compound  space group  case  method  integrated p spin density inside the atomic PAW sphere [electrons]
HfZrO₄  Pc, #7  point defect Rh_Hf, polar orthorhombic phase, Hf and Zr in alternate (001) planes, charge +1, spin 1, about C1 symmetry, nucleus: O with 1 Rh at 1.96 Å and 2 Zr at 2.06 to 2.21 Å, 1.96 Å from the atom with the most spin  HSE06  0.031
monoclinic ZrO₂  -  point defect Os_Zr, charge +3, spin 1/2, about C1 symmetry, nucleus: O with 1 Os at 1.94 Å and 3 Zr at 2.25 to 2.41 Å, 1.94 Å from the atom with the most spin  HSE06  0.032